{"formula": "bare Cu(111)", "case": "reaction AlEt3 → AlEt2* + Et* (AlEt3 = triethylaluminium) at a full inhibitor layer of aniline (bound by aniline → C6H6N* + ½ H2; 5.4 per nm²), less one molecule per cell,, 1.48 nm² cell, gas at 10 Pa", "xc": "transition-state theory on rev-vdW-DF2//r2SCAN+rVV10", "remark": "not checked against measurements; from a constrained structure, not a true saddle; the final products' energy is unknown; with estimated vibrations", "log10 of the net rate per site in s⁻¹ at 150 °C, ignoring competing reactions": -35.0, "log10 of the net rate per site in s⁻¹ at 250 °C, ignoring competing reactions": -28.7, "log10 of the net rate per site in s⁻¹ at 350 °C, ignoring competing reactions": -24.3}
{"formula": "Ru(0001) with a (2×2) overlayer of 0.25 ML O in hcp hollow sites", "case": "reaction Hf(NMe2)4 → C8H23HfN4* + H* (by C-H scission, on the surface's metal atoms; Hf(NMe2)4 = tetrakis(dimethylamido)hafnium) at a full inhibitor layer of aniline (bound by aniline → C6H6N* + ½ H2; 4.0 per nm²), 10 Pa gas pressure, 1.76 nm² cell", "xc": "transition-state theory on rev-vdW-DF2//r2SCAN+rVV10", "remark": "not checked against measurements; a product has no bond to the surface, and might desorb; assumes that the H is carried off; with estimated vibrations", "log10 of the net rate per site in s⁻¹ at 150 °C, ignoring competing reactions": -18.2, "log10 of the net rate per site in s⁻¹ at 250 °C, ignoring competing reactions": -15.8, "log10 of the net rate per site in s⁻¹ at 350 °C, ignoring competing reactions": -14.1}
{"formula": "pristine Pt(111)", "case": "reaction Ru(dmpd)2 → Ru(dmpd)* + dmpd* (Ru(dmpd)2 = bis(2,4-dimethylpentadienyl)ruthenium), 10 Pa gas pressure, 1.07 nm² cell", "xc": "transition-state theory on rev-vdW-DF2//r2SCAN+rVV10", "remark": "this method missed its lab check on sticking probabilities; a higher saddle may lie on the way; an unconfirmed saddle; its electronic state is in doubt; the adsorbed molecule has a nearly broken bond; with estimated vibrations", "log10 of the first-order rate constant for reaction of the adsorbed species, in s⁻¹, at 250 °C": -0.8}
{"formula": "amorphous HfO2 with 6.7 OH per nm²", "case": "tetrakis(dimethylamido)hafnium adsorbed on a full inhibitor layer of 1,2-ethanedithiol (bound by ethanedithiol + OH* → C2H5S2* + H2O; 3.3 per nm²), 1.19 nm² cell", "xc": "rev-vdW-DF2//r2SCAN+rVV10", "remark": "not checked against measurements; one patch of a glass that a learned potential made", "molecular E_ads, negative for exothermic adsorption [eV]": -0.69}